DFT results

* NaNdO2 (I41/amd): r²SCAN (remark: 4f levels left out) gap slope with pressure 96.7 meV/GPa, calculated gap slope with log volume -7.81 eV, calculated least direct gap slope with log volume -7.68 eV, hydrostatic bulk modulus 80.7 GPa
* Ta4Ru2N (Fd-3m): r²SCAN permittivity at 633 nm (ε1) 0.83, permittivity at 633 nm (ε2) 24
* C11H12N6O3 (Cc): HSE calculated least direct gap 4.18 eV, calculated band gap with spin-orbit coupling 4.15 eV
* BaO (P63/mmc): r2SCAN+rVV10 bulk modulus 63 GPa; vs observed: BaO (rock salt, Fm-3m): bulk modulus 75.4 GPa (298 K, adiabatic, Hill average of single-crystal constants, ultrasonic pulse)